DFT results

Calculations on IrPt (I4₁/amd) with MS-B86bl yield a V/N of 14.4 Å^3/atom. With r2SCAN meta-GGA, we obtain for diiron silicide (P4/mmm) (ferromagnetic order) (remark: doubtful) a V/N of 10.7 Å^3/atom. Calculations on Al2SSeTe (Cm) with r2SCAN meta-GGA yield a V/N of 26.8 Å^3/atom. Calculations on Mo₄ZrSTe₉ (Cm) with r²SCAN+rVV10 yield a V/N of 26.0 Å^3/atom. With PET-MAD-S 1.6 (machine-learned potential), we obtain for Rh2Pd3 (R-3m) (at 2 GPa) a V/N of 14.3 Å^3/atom. Calculations on Mg₆GeO₈ (Fm3̄m) ((001)-plane biaxial strain: -0.8%) with HSE06 hybrid DFT yield a V/N of 9.7 Å^3/atom. With GGA-PBEsol, we obtain for CrIn₂Se₂S₂ (Imma) (spin polarization neglected) a V/N of 22.0 Å^3/atom. With GGA-PBEsol, we obtain for Mg₂HgZnS₄ (R3m) (R3m site ordering, fraction of unlike pairs = 40%) a V/N of 22.4 Å^3/atom. With r2SCAN meta-GGA, we obtain for Cs4Ta3NbO12 (Im-3m) a V/N of 14.0 Å^3/atom. With GGA-PBEsol, we obtain for Nb3WTi2C6 (P-3m1) a V/N of 10.5 Å^3/atom. Calculations on In₅AlGa₂PAs₇ (Pm) ((100)-plane biaxial strain: -4.5%) with HSE06 hybrid DFT yield a V/N of 24.4 Å^3/atom. With GGA-PBEsol, we obtain for CaFeIrGe2 (F222) (F222 order) (remark: doubtful: it relaxed to a cell whose proportions differ from the given one's by over 8%) a V/N of 16.8 Å^3/atom.